Simulation summary

monoclinic Li2HgAl2S5 (No. 8), P_S | r²SCAN, against HSE06's band edges | donor level below the CBM: 2.34 eV | acceptor ionisation energy (E_A − E_V): 1.21 eV | depth of the defect's deepest level from the nearer band edge: 1.21 eV | acceptor-related photoluminescence band maximum ħω_max: 1.77 eV | classical capture barrier height in the configuration coordinate diagram: 1.98 eV